DFT results

interstitial O at the Σ3 (111)[1-10] symmetric tilt grain boundary in diamond-cubic Si, most stable interstitial site, charge 0, one solute atom per 1.16 nm² by DFT-r2SCAN (remark: not checked against measurements) => energy change on moving the solute from an interstitial site in bulk Si to the segregation site -0.03 eV